Formula  Space group  Method  Result
TiTaO4 (titanium tantalum oxide)  Cmm2  r²SCAN+U  b-axis electron effective mass 1.4 mₑ; electron mass parallel to the a-axis 3.1 mₑ; electron m* (∥ c) 3.7 mₑ
Na2MgGaF7 (sodium magnesium gallium fluoride)  Imma  r²SCAN  b-axis electron effective mass 0.57 mₑ; electron mass parallel to the a-axis 0.58 mₑ; electron m* (∥ c) 0.59 mₑ
CdVO3Cl  Pnma  r²SCAN  b-axis electron effective mass 4.0 mₑ; electron m* (∥ c) 10 mₑ
C16H14O7  P-1  r²SCAN+rVV10  effective electron mass at 6° to the a direction 10 mₑ